Computed values

Ba2NiPd3Sn4 (space group P-4m2) | r²SCAN | enthalpy of formation -0.65 eV atom⁻¹